First-principles data

We ran LAK on r²SCAN geometries on an O atom (bonded to 2 In, 1 Ga and 1 Zn; 2.83 Å from the defect) at interstitial H (charge -1; as H on metal; nearest metals Zn at 1.7 Å, In at 1.8 Å, Ga at 2.8 Å, In at 3.3 Å and In at 3.4 Å) in amorphous In-Ga-Zn oxide (In:Ga:Zn = 4:1:1) (remark: such values missed their lab check; a learned potential made the glass; usually not the lowest form at this charge) and found that its ¹⁷O C_Q is -2.29 MHz. We ran r²SCAN+rVV10 on NH2 on clean Au(111) (coverage 0.86 × 10¹⁴ cm⁻², molecular state) (remark: the real surface's reconstruction is left out) and found that its net Bader charge of the adsorbate is -0.26 e, its Δφ upon adsorption is -0.39 eV and its magnitude of the net Hirshfeld spin moment on the adsorbate is 0.00 Bohr magnetons.